Calculated properties

L12 trinickel silicide(3 1 1) surface, thickness t = 6.3 Å by DFT (LDA) → density of states within about 0.2 eV of the Fermi level 0.939 states/eV per atom
Mg2La3Pt2AuIn(0 1 0) surface [Amm2], thickness t = 6.6 Å by DFT (r2SCAN) → density of states within about 0.2 eV of the Fermi level 0.757 states/eV per atom
HfTaS3Se [Pm], sheet, layer count 1 by r2SCAN+D3(BJ) (remark: doubtful) → density of states within about 0.2 eV of the Fermi level 0.375 states/eV per atom
Ru4Ni [Immm] by DFT (LDA) → density of states within about 0.2 eV of the Fermi level 0.973 states/eV per atom